Simulation summary

* freestanding (011)-oriented monoclinic HfO2 (P21/c) thin film with a thickness of 8 cation layers, adsorbate-free (1 × 2) surface unit cell: one-shot HSE06 on r²SCAN+rVV10 orbitals and geometries (remark: not checked against measurements; the k-mesh can miss a band edge) electron affinity (from the bulk band edge, mean of both faces) 1.35 eV
* a free-standing (100) film of 6 cation layers cut from polar orthorhombic (Pca21) ZrO2, polar axis c, with 1 HCl taken up on each face per 26 Å² cell: one-shot HSE06 on r²SCAN+rVV10 orbitals and geometries (remark: not checked against measurements; sensitive to the arrangement of H; the k-mesh can miss a band edge) electron affinity (from the bulk band edge, mean of both faces) 3.58 eV
* isolated slab with 6 metal-atom layers built from bulk ferroelectric Pca21 Hf0.5Zr0.5O2 in the (001) orientation, adsorbed OH⁻/H⁺ pairs at 1 per 26 Å² (anion on the positive face, cation on the negative), alternately stacked Hf and Zr planes, polar direction parallel to c: r²SCAN+rVV10 (remark: not checked against measurements; sensitive to the arrangement of H; the k-mesh can miss a band edge) electron affinity (from the bulk band edge, polarization's positive face) 2.26 eV, electron affinity (from the bulk band edge, polarization's negative face) 2.12 eV